Simulation summary

Tl2S5 in P212121, #19 by r²SCAN+rVV10 → magnetization M 0.00 μ_B/atom
SrN2 in I4/mmm, #139 by r²SCAN+rVV10 → magnetization M 0.00 μ_B/atom
ZnGaON in Pmc21 by r2SCAN → magnetization M 0.00 μ_B/atom
MgV2O6 in Pnma, #62 by r2SCAN → magnetization M 0.00 μ_B/atom
Pt3Cu2 in R-3m, #166 by r2SCAN → magnetization M 0.00 μ_B/atom
delta-Ni2Al3 in P-3m1 by r2SCAN → magnetization M 0.00 μ_B/atom
HfNbC2 in R-3m by r²SCAN+rVV10 → magnetization M 0.00 μ_B/atom
SrSm2Mo4O16 in C2/c, #15 by HSE06 (remark: 4f moments left out) → magnetization M 0.00 μ_B/atom